DFT results

optPBE-vdW gives Cu2HgSiS2TeSe (space group P1) (-4.5% biaxial strain in the (001) plane, other dimensions held) (remark: doubtful) a directionally averaged hole effective mass (harmonic mean) of 0.601 m0.

r²SCAN+D3(BJ) predicts that triclinic C6H6N4O2 (space group P-1, no. 2) ((001) biaxial strain, ε = +3%) (remark: doubtful) has a directionally averaged hole effective mass (harmonic mean) of 4.373 m0.